{"formula": "wurtzite AlN", "sg": "P63mc", "case": "Ga on Al's site next to a vacancy of N, charge +2, spin 1/2, about Cs symmetry, nucleus: N with 3 Al at 1.88 to 1.91 Å and 1 Ga at 1.90 Å, 1.9 Å from the atom with the most spin", "xc": "r2SCAN on HSE06 geometries", "remark": "in a test radical the isotropic part was over 25% off the all-electron value", "a_iso(¹⁴N) [MHz]": 6.79, "nitrogen-14 anisotropic hyperfine parameter (A∥ − a)/2 [MHz]": 2.75}
{"formula": "β-Si3N4", "case": "interstitial Ag atom, charge -2, spin 1/2, about Cs symmetry, nucleus: N with 4 Si at 1.75 to 1.93 Å, 1.92 Å from the atom with the most spin", "xc": "HSE06 hybrid DFT", "remark": "this charge is never the stable one", "a_iso(¹⁴N) [MHz]": 7.12, "nitrogen-14 anisotropic hyperfine parameter (A∥ − a)/2 [MHz]": 4.41, "¹⁴N nuclear quadrupole coupling constant [MHz]": -1.15, "asymmetry parameter of the electric-field-gradient (EFG) tensor": 0.62, "N↑ − N↓ in the atom's Voronoi cell [electrons]": 0.086, "integrated s spin density inside the atomic PAW sphere [electrons]": 0.003}
{"formula": "wurtzite GaN", "case": "F dopant on a N site paired with a B dopant on a Ga site, charge +1, spin 1/2, about C1 symmetry, nucleus: N with 4 Ga at 1.94 to 1.96 Å, 1.96 Å from the atom with the most spin", "xc": "DD-PBE0 on HSE06 geometries", "remark": "this charge is never the stable one", "a_iso(¹⁴N) [MHz]": 23.6, "nitrogen-14 anisotropic hyperfine parameter (A∥ − a)/2 [MHz]": 2.19, "¹⁴N nuclear quadrupole coupling constant [MHz]": 0.28, "N↑ − N↓ in the atom's Voronoi cell [electrons]": 0.050}
{"formula": "h-BN", "case": "Si dopant on a B site paired with an O dopant on a N site, at the measured lattice, charge +1, spin 1/2, about Cs symmetry, nucleus: N with 2 B at 1.43 to 1.44 Å and 1 Si at 1.68 Å, 1.68 Å from the atom with the most spin, mean of 2 alike", "xc": "HSE06 hybrid DFT", "a_iso(¹⁴N) [MHz]": 18.2, "nitrogen-14 anisotropic hyperfine parameter (A∥ − a)/2 [MHz]": 3.78, "¹⁴N nuclear quadrupole coupling constant [MHz]": -1.30, "asymmetry parameter of the electric-field-gradient (EFG) tensor": 0.30, "N↑ − N↓ in the atom's Voronoi cell [electrons]": 0.065, "integrated s spin density inside the atomic PAW sphere [electrons]": 0.007}